Simulation summary

When PrFeO3 [Pnma] is calculated with r²SCAN+U, the stiffness matrix element C$_{44}$ is 95.7 GPa, the stiffness matrix element C$_{55}$ is 80.2 GPa and the stiffness matrix element C$_{66}$ is 106 GPa. We ran r²SCAN on SrPt(SO4)2 [C2/m] (remark: elastically unstable) and found that its stiffness matrix element C$_{46}$ is -1.5 GPa. When orthorhombic Ni$_{3}$Ca$_{2}$Ge$_{2}$ [Pmma] is calculated with r²SCAN, the stiffness matrix element C$_{11}$ is 110 GPa, the stiffness matrix element C$_{12}$ is 64.3 GPa, the stiffness matrix element C$_{13}$ is 67.3 GPa, the stiffness matrix element C$_{22}$ is 182 GPa, the stiffness matrix element C$_{23}$ is 39.8 GPa and the stiffness matrix element C$_{33}$ is 126 GPa. When WMnB [Pnma] is calculated with r²SCAN, the stiffness matrix element C$_{44}$ is 243 GPa, the stiffness matrix element C$_{55}$ is 181 GPa and the stiffness matrix element C$_{66}$ is 271 GPa. When tetragonal In$_{2}$FeLa$_{6}$ [I4/mmm] is calculated with r²SCAN, the stiffness matrix element C$_{11}$ is 69.0 GPa, the stiffness matrix element C$_{12}$ is 19.0 GPa, the stiffness matrix element C$_{13}$ is 22.3 GPa, the stiffness matrix element C$_{33}$ is 54.4 GPa, the stiffness matrix element C$_{44}$ is 22.6 GPa and the stiffness matrix element C$_{66}$ is 15.0 GPa. We ran r²SCAN on orthorhombic CuBa$_{2}$Ge$_{2}$Si [Fmmm] and found that its stiffness matrix element C$_{44}$ is 33.9 GPa, its stiffness matrix element C$_{55}$ is 48.5 GPa and its stiffness matrix element C$_{66}$ is 33.6 GPa. When monoclinic PdRhBa$_{3}$ [P2$_{1}$/m] is calculated with r²SCAN, the stiffness matrix element C$_{44}$ is 12.1 GPa, the stiffness matrix element C$_{55}$ is 6.9 GPa, the stiffness matrix element C$_{66}$ is 10.3 GPa, the stiffness matrix element C$_{15}$ is -3.9 GPa, the stiffness matrix element C$_{25}$ is 1.3 GPa and the stiffness matrix element C$_{35}$ is -5.2 GPa. We ran r²SCAN+U on MnS3O9 [Cc] and found that its stiffness matrix element C$_{11}$ is 60.7 GPa, its stiffness matrix element C$_{12}$ is 14.3 GPa, its stiffness matrix element C$_{13}$ is 18.9 GPa, its stiffness matrix element C$_{22}$ is 26.1 GPa, its stiffness matrix element C$_{23}$ is 14.1 GPa and its stiffness matrix element C$_{33}$ is 15.6 GPa. We ran r²SCAN on tetragonal Cu$_{12}$GeSi$_{3}$ [P4/mmm] and found that its stiffness matrix element C$_{11}$ is 217 GPa, its stiffness matrix element C$_{12}$ is 130 GPa, its stiffness matrix element C$_{13}$ is 128 GPa, its stiffness matrix element C$_{33}$ is 215 GPa, its stiffness matrix element C$_{44}$ is 77.1 GPa and its stiffness matrix element C$_{66}$ is 79.3 GPa. When Fe3Rh2Pt3 [Immm] is calculated with r²SCAN, the stiffness matrix element C$_{44}$ is 126 GPa, the stiffness matrix element C$_{55}$ is 96.4 GPa and the stiffness matrix element C$_{66}$ is 117 GPa. When triclinic CsC$_{2}$N$_{7}$O$_{6}$ [P$\bar{1}$] is calculated with r²SCAN, the stiffness matrix element C$_{45}$ is -0.6 GPa, the stiffness matrix element C$_{46}$ is 0.1 GPa and the stiffness matrix element C$_{56}$ is -0.4 GPa. We ran r²SCAN on ScPd4Sn [C2/m] and found that its stiffness matrix element C$_{44}$ is 52.6 GPa, its stiffness matrix element C$_{55}$ is 5.4 GPa, its stiffness matrix element C$_{66}$ is 57.2 GPa, its stiffness matrix element C$_{15}$ is 8.4 GPa, its stiffness matrix element C$_{25}$ is -13.2 GPa and its stiffness matrix element C$_{35}$ is -9.7 GPa. We ran r²SCAN on tetragonal InMg$_{3}$Ba$_{4}$ [P4/mmm] and found that its stiffness matrix element C$_{11}$ is 27.0 GPa, its stiffness matrix element C$_{12}$ is 14.1 GPa, its stiffness matrix element C$_{13}$ is 14.6 GPa, its stiffness matrix element C$_{33}$ is 25.3 GPa, its stiffness matrix element C$_{44}$ is 19.0 GPa and its stiffness matrix element C$_{66}$ is 19.3 GPa. We ran r²SCAN on V4MoPt5 [P4/mmm] and found that its stiffness matrix element C$_{11}$ is 482 GPa, its stiffness matrix element C$_{12}$ is 11.6 GPa, its stiffness matrix element C$_{13}$ is 132 GPa, its stiffness matrix element C$_{33}$ is 398 GPa, its stiffness matrix element C$_{44}$ is 161 GPa and its stiffness matrix element C$_{66}$ is 64.1 GPa. We ran r²SCAN on orthorhombic Na$_{4}$P$_{2}$O$_{7}$ [P2$_{1}$2$_{1}$2$_{1}$] and found that its stiffness matrix element C$_{44}$ is 27.7 GPa, its stiffness matrix element C$_{55}$ is 15.0 GPa and its stiffness matrix element C$_{66}$ is 26.2 GPa. We ran r²SCAN+rVV10 on monoclinic SnCdSbP [Cc] and found that its stiffness matrix element C$_{46}$ is -0.5 GPa. When hexagonal AlCr$_{2}$TiC$_{2}$ [P6$_{3}$/mmc] is calculated with r²SCAN, the stiffness matrix element C$_{11}$ is 353 GPa, the stiffness matrix element C$_{12}$ is 64.2 GPa, the stiffness matrix element C$_{13}$ is 82.4 GPa, the stiffness matrix element C$_{33}$ is 339 GPa and the stiffness matrix element C$_{44}$ is 132 GPa. When MnAu3Zn [P21/m] is calculated with r²SCAN, the stiffness matrix element C$_{46}$ is 1.8 GPa. We ran r²SCAN+rVV10 on monoclinic CaBaSb$_{4}$ [Pm] and found that its stiffness matrix element C$_{44}$ is 24.3 GPa, its stiffness matrix element C$_{55}$ is 17.2 GPa, its stiffness matrix element C$_{66}$ is 30.6 GPa, its stiffness matrix element C$_{15}$ is 6.6 GPa, its stiffness matrix element C$_{25}$ is -5.6 GPa and its stiffness matrix element C$_{35}$ is 5.4 GPa. When monoclinic Zn$_{2}$Cu$_{4}$Sr$_{3}$ [C2/m] is calculated with r²SCAN, the stiffness matrix element C$_{46}$ is -0.4 GPa. When orthorhombic AgYCaTeSe$_{2}$ [Cmcm] is calculated with r²SCAN+rVV10 (remark: elastically unstable), the stiffness matrix element C$_{11}$ is 110 GPa, the stiffness matrix element C$_{12}$ is 29.6 GPa, the stiffness matrix element C$_{13}$ is 17.7 GPa, the stiffness matrix element C$_{22}$ is 69.9 GPa, the stiffness matrix element C$_{23}$ is 23.8 GPa and the stiffness matrix element C$_{33}$ is 78.3 GPa. We ran r²SCAN on orthorhombic Zn$_{4}$Rh$_{4}$La$_{3}$ [Immm] and found that its stiffness matrix element C$_{44}$ is 19.5 GPa, its stiffness matrix element C$_{55}$ is 7.5 GPa and its stiffness matrix element C$_{66}$ is 45.6 GPa. When monoclinic Sn$_{2}$SeS$_{3}$ [Cm] is calculated with r²SCAN+rVV10, the stiffness matrix element C$_{44}$ is 39.3 GPa, the stiffness matrix element C$_{55}$ is 26.0 GPa, the stiffness matrix element C$_{66}$ is 16.5 GPa, the stiffness matrix element C$_{15}$ is -10.0 GPa, the stiffness matrix element C$_{25}$ is -9.0 GPa and the stiffness matrix element C$_{35}$ is -32.0 GPa. When orthorhombic TiZr$_{2}$ [Cmcm] is calculated with r²SCAN, the stiffness matrix element C$_{11}$ is 144 GPa, the stiffness matrix element C$_{12}$ is 64.1 GPa, the stiffness matrix element C$_{13}$ is 83.6 GPa, the stiffness matrix element C$_{22}$ is 166 GPa, the stiffness matrix element C$_{23}$ is 60.0 GPa and the stiffness matrix element C$_{33}$ is 172 GPa.